Calculated properties

With r2SCAN, we obtain for SrBi7Cu7RuO8Se8 [Pm, monoclinic] a density of 8.34 g/cm³, an energy above competing phases of 46 meV/atom and a cohesive energy of 3.75 eV/atom.